Calculated properties

Crystal & Symmetry & measured & Theory & Result \\
\hline
gallium(III) telluride & Imm2 & Ga2Te3 (sphalerite type, F-43m): band gap 1.1 eV & HSE06 hybrid DFT & calculated E$_{g}$ (direct) 1.15 eV; calculated E$_{gap}$ with SO coupling 0.95 eV \\
rock-salt magnesium sulfide & Fm-3m & - & r2SCAN meta-GGA & calculated E$_{g}$ (direct) 4.66 eV \\